DFT results

r²SCAN on r²SCAN+rVV10 geometries predicts that a surface O atom (bonded to H and Al, and to Mo of the adsorbate; donating 2 H bonds to O; 0.7 Å above the adsorbate-free surface's top heavy atom) beside intact adsorbed MoOCl4 on surface-hydroxylated (0001) α-Al₂O₃ (areal density of bridging OH = 15.3 nm⁻²) (adsorption density 0.73 nm⁻²) (remark: a bond of the surface opens) has a Q_Bader of O (ground state) of -1.27 e. r²SCAN on r²SCAN+rVV10 geometries predicts that an O atom (in ClMoO2; bonded to Mo, and to Hf of the surface; O-Mo 1.72 Å, O-surface Hf 2.29 Å) of the adsorbed product of the step MoO2Cl2 → MoO2Cl* + Cl* on bare monoclinic HfO2(-111) (coverage 0.76 per nm²) (remark: the product may have lower forms) has a Q_Bader of O (ground state) of -0.89 e, a q_Bader(O) with the core hole (hole charge included) of -0.59 e and an adsorbate Bader electron gain in the core-hole state (overstates charge transfer) of 0.38. r2SCAN predicts that a hydrogen interstitial adjacent to an indium monovacancy (Hᵢ–V_{In}) in cubic diindium trioxide (charge -2, on the In site with 6 O at 2.13 to 2.23 Å, atom: O with 3 In at 2.05 to 2.12 Å, 2.4 Å from the defect) has a QTAIM atomic charge of O in the ground state of -1.26 e and a Bader charge difference Δq of O (defective minus pristine crystal) of 0.03 e. r²SCAN on r²SCAN+rVV10 geometries gives an O atom (in C6H19N3OTa; bonded to H and Ta; accepting 2 H bonds from O, donating an H bond to O) of the adsorbed product of the step O-Ta(NMe2)4* + H2O → O-Ta(NMe2)3(OH)* + HNMe2 (earlier: Ta(NMe2)5 binds at O-H and loses NMe2 as HNMe2) on OH-terminated α-cristobalite SiO₂(101) bearing 4.9 single Si–OH groups per square nanometer (adsorption density 0.61 nm⁻²) (remark: the product may have lower forms) a Q_Bader of O (ground state) of -1.34 e, a q_Bader(O) with the core hole (hole charge included) of -0.84 e and an adsorbate Bader electron gain in the core-hole state (overstates charge transfer) of 0.15. r2SCAN gives scandium on the zinc site (ScZn) in B4 zinc monoxide (charge state +1) an avg. Bader charge (4 O sites, 2.0 Å from defect center) of -1.30 e, a Bader charge of one O atom 3.1 Å from the defect center of -1.29 e, an avg. Bader charge (3 Zn sites, 3.2 Å from defect center) of 1.27 e and an avg. Bader charge (7 Zn sites, 3.3 Å from defect center) of 1.27 e. r²SCAN on r²SCAN+rVV10 geometries predicts that a surface O atom (bonded to H and Zn, and to Al of the adsorbate; 1.5 Å below the adsorbate-free surface's top heavy atom) beside reacted AlEt3 (split into C4H10Al (on O) and C2H5 (on Ga)) on InGaZnO₄ (amorphous, 6.9 surface OH per nm²) (adsorption density 0.86 nm⁻²) (remark: one small patch, and a learned potential made the glass; the surface is metastable, as it has a lower form; other products may be lower) has a Q_Bader of O (ground state) of -1.46 e and a q_Bader(O) with the core hole (hole charge included) of -0.92 e. r²SCAN on r²SCAN+rVV10 geometries predicts that a surface O atom (bonded to 3 Ru, and to Ti of the adsorbate; 0.3 Å above the adsorbate-free surface's top heavy atom; one of 2 alike) beside the adsorbed product of the step Ti(NMe2)4 → Ti(NMe2)3* + NMe2* on 0.25 ML O(hcp)/Ru(0001)-(2×2) (adsorption density 0.99 nm⁻²) (remark: the product may have lower forms) has a Q_Bader of O (ground state) of -1.05 e, a q_Bader(O) with the core hole (hole charge included) of -0.74 e and an initial-state ΔBE(O 1s) range across like atoms (max − min) of 0.11 eV. r²SCAN on r²SCAN+rVV10 geometries gives an O atom (bonded to C; O-C 1.20 Å) of intact adsorbed CoCp(CO)2 on Ir(111)-(2×2) with 0.25 ML of O in fcc sites (adsorption density 0.98 nm⁻²) (remark: partly dissociated, with a bond stretched by over 18%; at best metastable, as a reacted form is lower; a bond of the surface opens) a Q_Bader of O (ground state) of -1.15 e, a q_Bader(O) with the core hole (hole charge included) of -0.73 e and an adsorbate Bader electron gain in the core-hole state (overstates charge transfer) of 0.76.